Calculated properties

At the PBEsol+DMFT level, hexagonal Ni6PtFe (P-6m2, No. 187) shows a maximum PM-phase persistent d-shell moment of 2.754 Bohr magnetons and a largest unscreened (instantaneous) d-shell local moment of 2.916 Bohr magnetons.
At the PBEsol+DMFT level, vanadium at the In position in B1 indium(II) selenide (dopant: V, 12.5%) shows a maximum PM-phase persistent d-shell moment of 2.816 Bohr magnetons and a largest unscreened (instantaneous) d-shell local moment of 3.003 Bohr magnetons.